MACE-MPA-0 (machine-learned potential) gives tetragonal TiTaSi (I4/mmm, No. 139) a volume of 15.6 Å³/atom.
DFT (r2SCAN) predicts that cubic Pt3W (Pm-3m, No. 221) (constrained to the WNi3 lattice) has an electronic DOS in a window of about ±0.2 eV centered on the Fermi energy of 1.062 states/eV per atom and a mean magnitude of the group velocity on the Fermi surface of 4.222 10⁵ m/s.
hybrid DFT (HSE06) predicts that RbKF2 (Fm-3m) has a calculated energy band gap of 8.32 eV.
DFT (r2SCAN) gives rhombohedral CdZn3RhSc (R3m, No. 160) (remark: doubtful: the cell and its end members may not have kept one structure) an alloy formation enthalpy from the F-43m parent compounds ScRhZn4 and ScRhCd4 of 43.38 meV per atom.
MACE-MPA-0 (machine-learned potential) gives tetragonal PtNaPS4 (I4/mcm, No. 140) a volume of 24.2 Å³/atom.
r²SCAN+SOC predicts that KTlH2Br4 (I422) has a formation enthalpy of -0.96 eV per atom.
HISS gives monoclinic Hg2Mg2S2SeTe (Cm, No. 8) (remark: doubtful) a hole effective mass (harmonic mean over directions) of 0.466 m0.
DFT (r2SCAN) gives CuBi3O6 (P2/m) (remark: without LO-TO splitting) a highest Γ-point phonon frequency of 598 1/cm.
DFT (r2SCAN) predicts that tetragonal NiFe5 (P4/mmm, No. 123) (remark: not the ground state) has a calculated energy band gap of 0.00 eV.
MS-PBEl predicts that orthorhombic AlIn4P5 (Imm2, No. 44) has a formation enthalpy of -0.31 eV per atom.
DFT (r2SCAN) predicts that orthorhombic Zn2SrO3 (Immm, No. 71) (remark: without LO-TO splitting) has a highest Γ-point phonon frequency of 586 1/cm.
rev-vdW-DF2 predicts that monoclinic ThAg2Cs2S4 (C2/m, No. 12) (remark: doubtful) has a hole effective mass (harmonic mean over directions) of 0.963 m0.
HISS gives B2 NiMn (Pm-3m) (+4.5% uniaxial strain along [111]) (remark: without LO-TO splitting) a highest Γ-point phonon frequency of 262 1/cm.
DFT (r2SCAN) predicts that cubic SnHf3 (Pm-3n, No. 223) (constrained to the Nb3Sn lattice) (remark: without LO-TO splitting) has a highest Γ-point phonon frequency of 228 1/cm.
DFT (LDA) gives Ca2SnTe3 (Immm) (remark: without LO-TO splitting) a highest Γ-point phonon frequency of 186 1/cm.
RPA@r²SCAN gives monoclinic Ga2AlPd3O6 (C2/m, No. 12) an alloy formation enthalpy from the R-3m parent compounds PdGaO2 and PdAlO2 of -7.160 meV per atom.
GAM gives Au3Co2NiO6 (C2/m) (remark: not the ground state; doubtful: it includes the strain energy of another functional's geometry) an alloy formation enthalpy from the R-3m parent compounds AuCoO2 and AuNiO2 of 10.34 meV per atom.
TM predicts that orthorhombic Y2La2O4TeSe (Amm2, No. 38) has a volume of 19.7 Å³/atom.
HSE03 predicts that tetragonal InZnZrHf (P4mm, No. 99) has a lowest ω_opt(Γ) (< 0 if imaginary) of 90.06 1/cm.
DFT (r2SCAN) gives rhombohedral Ba4N2HBr (R-3m, No. 166) (biaxial ε∥ = -1.5%, (0001) plane) a lowest ω_opt(Γ) (< 0 if imaginary) of 25.76 1/cm, a mean electronic dielectric constant ε∞ of 5.468 and a polarization-averaged long-wavelength refractive index of 2.338.
DFT (LDA) predicts that hexagonal Ga3Ru2La (P6/mmm, No. 191) has a formation enthalpy of -0.43 eV per atom.
PET-MAD-S 1.6 (machine-learned potential) predicts that Ta7Ir (Pm-3) has a lowest ω_opt(Γ) (< 0 if imaginary) of 88.80 1/cm.
DFT (r2SCAN) predicts that monoclinic Mg2Sr4Sb3As (Cm, No. 8) has a lowest ω_opt(Γ) (< 0 if imaginary) of 58.29 1/cm, a mean electronic dielectric constant ε∞ of 8.119 and a polarization-averaged long-wavelength refractive index of 2.849.
vdW-DF2 predicts that tetragonal GaBiO2S (P4mm, No. 99) has a formation enthalpy of -1.35 eV per atom.